InGaZnO4 with an amorphous structure, O atom (neighbours In at 2.02 Å (which has 4 O), In at 2.10 Å (6 O), In at 2.24 Å (4 O); 3.09 Å from the defect) at an O vacancy holding one H (charge 0; as H on metal; the missing O was bonded to 1 In, 1 Ga and 1 Zn; nearest metals Ga at 1.6 Å, In at 1.8 Å, Ga at 2.6 Å, Ga at 3.5 Å and Ga at 3.6 Å) / r2SCAN (remark: not checked against measurements; a learned potential made the glass; the structure isn't a minimum in HSE06; this form is never the stable one in HSE06) / one-third of the trace of the ¹⁷O hyperfine tensor -62.9 MHz / smallest-magnitude principal component of the oxygen-17 hyperfine interaction -52.1 MHz / oxygen-17 principal hyperfine parameter A of intermediate magnitude -52.4 MHz / largest-magnitude principal value of the ¹⁷O hyperfine tensor -84.3 MHz